Q: What does r2SCAN+rVV10 give for a short-circuited Ta(110)/wurtzite Ga0.67Sc0.33N(0001)/Ta(110) capacitor (8 cation planes thick, ordered alloy with zigzag chains of the rarer cation, bcc Ta strained to fit the film, single domain, planes counted from the interface that the polarization points away from) (remark: not checked against measurements; the electrode is strained by up to 6.4%; an interface reacted)?
A: The out-of-plane polar cation-anion offset in cation plane 7 is 0.61 Å and the out-of-plane polar cation-anion offset in cation plane 8 is -0.79 Å.